Formula & Space group & Case & Functional & Remark & Result \\
\hline
K2Se5 & C2/m & under an applied pressure of 4 GPa & r²SCAN & - & hole mass (harmonic mean over directions) 0.345 m_e \\
TiMo2S8 & P-3m1 & - & rev-vdW-DF2 & doubtful: the gap is so narrow that the bands may be inverted & hole mass (harmonic mean over directions) 0.639 m_e \\
C10H10Cl6IN2P & C2/m & - & LDA & doubtful & hole mass (harmonic mean over directions) 1.954 m_e \\
BNH2 & P4_32_12 & under an applied pressure of 1 GPa & r2SCAN+D3(BJ) & - & hole mass (harmonic mean over directions) 5.707 m_e \\
CaGa2Se2Te2 & Cccm & - & GGA-PBEsol & - & hole mass (harmonic mean over directions) 0.500 m_e; shear modulus (Hill average) 15.96 GPa; Young's modulus (Hill average) 41.32 GPa; Poisson's ratio (Hill average) 0.295; longitudinal speed of sound in a polycrystal 3.275 km/s \\
SnSi3O6 & R-3 & - & AK13 & - & hole mass (harmonic mean over directions) 0.591 m_e \\
K2AcBiS4 & P2/m & on the lattice of K2AcBiSe4 & HSE & doubtful & hole mass (harmonic mean over directions) 1.075 m_e \\
MgWN2 & P63/mmc & -1% biaxial strain in the (0001) plane & LDA & - & hole mass (harmonic mean over directions) 0.379 m_e \\
Sr2CaB6O12 & R-3 & - & r²SCAN & - & hole mass (harmonic mean over directions) 2.733 m_e; median energy of the optical transitions 12.18 eV \\
Fe2BiNbO6 & R3 & - & mBJ & doubtful & hole mass (harmonic mean over directions) 5.865 m_e \\
K3TeF & Pm-3m & - & PBEsol+D3(BJ) & - & hole mass (harmonic mean over directions) 0.616 m_e; shear modulus (Hill average) 18.20 GPa; Young's modulus (Hill average) 44.56 GPa; elastic constant C11 56.66 GPa; elastic constant C12 12.11 GPa \\
Mo3WO12 & Cm & +3% (001) biaxial strain & r2SCAN+rVV10 & doubtful & hole mass (harmonic mean over directions) 2.048 m_e \\
TlInCl6 & C2 & -3.6% (001) biaxial strain & r2SCAN+D3(BJ) & doubtful & hole mass (harmonic mean over directions) 2.235 m_e \\
CH3SiNO & Pnma & constrained to the CH3GeNO lattice & r2SCAN+D3(BJ) & doubtful & hole mass (harmonic mean over directions) 2.962 m_e \\
Ba2TlPCl2 & P-6m2 & +1.5% (0001) biaxial strain & GGA-PBEsol & doubtful & hole mass (harmonic mean over directions) 4.467 m_e \\
AgVI4 & C2 & - & LDA & doubtful & hole mass (harmonic mean over directions) 1.902 m_e \\
CsCdCO3H & P-6m2 & - & GGA-PBEsol & doubtful & hole mass (harmonic mean over directions) 3.563 m_e \\
C4H5BrClN3 & P-1 & - & TASK & doubtful & hole mass (harmonic mean over directions) 2.153 m_e \\
B-Ta2O5 & C2/c & - & GLLB-SC & doubtful & hole mass (harmonic mean over directions) 4.005 m_e \\
CdHgSi2P4 & I-4 & - & LDA & - & hole mass (harmonic mean over directions) 0.238 m_e \\
BrI & Cmcm & -3% (001) biaxial strain & optPBE-vdW & doubtful: it relaxed to a cell whose proportions differ from the given one's by over 8% & hole mass (harmonic mean over directions) 2.946 m_e; energy relative to the unstrained cell 3.256 meV/atom; mean in-plane stress, positive in tension -0.378 GPa \\
Ni2VTaO6 & R3 & - & r²SCAN & - & hole mass (harmonic mean over directions) 2.900 m_e; largest spin moment on one atom 1.636 μB \\
orthorhombic ZnSnN2 & Pna2_1 & - & r²SCAN & - & hole mass (harmonic mean over directions) 0.235 m_e \\
zinc-blende MgTe & - & under an applied pressure of 4.5 GPa & r²SCAN & - & hole mass (harmonic mean over directions) 0.453 m_e \\